SnPb₃SSe₂Te in Pmm2 was studied in PET-OMat-S (machine-learned potential), where its frequency of the lowest Γ-point optical mode (negative values denote imaginary frequencies) equals -61.82 cm-1.
HfZr₂SiO₈ in P4̄m2 (fixed HfZr₂TiO₈ cell) was studied in optB88-vdW, where its calculated direct band gap equals 1.442 eV.
bilayer strontium ruthenate in I4/mmm (-2.25% uniaxial strain parallel to [110]) was studied in PBE, where its mean lateral strain ε_lat equals 0.701 %.
Within PBE, Pd₂Ni₃ in C2/m (non-spin-polarized) is found to have a total energy minus that of the run with ferromagnetic starting moments of 81.86 meV per Ni atom.
Within r2SCAN, AlB₂N₃ in Cmc2₁ (12 GPa) is found to have an effective mass of electrons of 0.83 m_e.
Within rev-vdW-DF2, SnReSe₂Te₂ in Pm (4.5 GPa) is found to have a V/N of 23 Å^3/atom.
K2NaCrF6 in Fm-3m was studied in PBE+U, where its formation enthalpy equals -3.1 eV per atom.
Within RPBE, Ga₃SbS₄ in I4/mmm ((001) plane strained biaxially by -3%) (remark: doubtful) is found to have a DOS near EF (about ±0.2 eV) of 0.427 states/eV per atom.